{"compound": "PdNb2Zr2", "space_group": "I4/mmm", "system": "neutral Zr-on-Pd antisite defect (ZrPd), 25-atom cell", "method": "r2SCAN", "electronic density of states near the Fermi level (within about 0.4 eV) [states/eV per atom]": 1.025}
{"compound": "BaGeAs2", "space_group": "I-42d", "method": "PBEsol", "average volume per atom [Å3/atom]": 27.4}
{"compound": "MnCoGa2", "space_group": "P4/mmm", "system": "Ni substituting for Co, 1 in 8", "method": "r2SCAN", "remark": "doubtful", "electronic density of states near the Fermi level (within about 0.4 eV) [states/eV per atom]": 0.451, "degree of spin polarisation around E_F [%]": -12.96, "net spin magnetic moment per cell [Bohr magnetons]": 20.44, "largest atomic spin magnetic moment [Bohr magnetons]": 3.378}
{"compound": "Zn8MoTa3", "space_group": "P3m1", "method": "LDA", "electronic density of states near the Fermi level (within about 0.4 eV) [states/eV per atom]": 0.412}
{"compound": "CsI2Br (cesium diiodobromide)", "space_group": "Pnma", "system": "(001) slab, 4.8 Å film", "method": "HSEsol", "calculated direct gap E_g,dir [eV]": 3.190}
{"compound": "HfGeTe", "space_group": "P4/nmm", "system": "(100) slab, 9.6 Å film", "method": "r2SCAN", "calculated band gap E_g [eV]": 0.00}
{"compound": "PdRh4V5", "space_group": "P4/mmm", "system": "Ti on the vanadium site (Ti_V) (site 1 of 3), 20% Ti", "method": "PBEsol", "electronic density of states near the Fermi level (within about 0.4 eV) [states/eV per atom]": 1.095}
{"compound": "Pb3S2I2", "system": "film, in (110) orientation,, about 12 Å thick (on the ordered crystal's own axes), with Ge for the outermost Pb", "method": "HSE06", "valence band maximum below the vacuum level [eV]": 6.12}
{"compound": "Mo8W3Ta", "space_group": "Immm", "system": "(001) slab, 9.4 Å film", "method": "WC", "electronic density of states near the Fermi level (within about 0.2 eV) [states/eV per atom]": 1.003}
{"compound": "Nb6CP2", "space_group": "C2/m", "system": "(110) slab, 6.3 Å film", "method": "r2SCAN", "electronic density of states near the Fermi level (within about 0.2 eV) [states/eV per atom]": 0.623}
{"compound": "AlIrTa", "space_group": "P-62m", "system": "(10-10) slab, 12.8 Å film", "method": "HSE06", "electronic density of states near the Fermi level (within about 0.2 eV) [states/eV per atom]": 0.440}
{"compound": "Cu4Ag", "space_group": "P4/nmm", "system": "(101) slab, 10.7 Å film", "method": "HSE12s", "calculated band gap E_g [eV]": 0.00}